First-principles data

Q: What does r2SCAN+rVV10 give for a free-standing (100) film of 6 cation layers cut from polar orthorhombic (Pca21) Hf0.5Zr0.5O2 (polar axis c, Hf and Zr in alternate planes, 1×2 cell, bare, doped with 2 In for Hf and 1 O vacancy per 51 Å² cell, dopants in the second cation layer at the face with the lower vacuum level before doping) (remark: not checked against measurements)?
A: The average effective coordination number of In is 5.25, the average bond length d_avg at the In site is 2.127 Å, the mean net atomic charge of In from Bader analysis is 1.96 e, the minimum distance between indium atoms is 3.45 Å, the distance from the O vacancy to the nearest In atom is 1.93 Å and the average change in host bond vectors far from the dopant sites is 0.02 Å.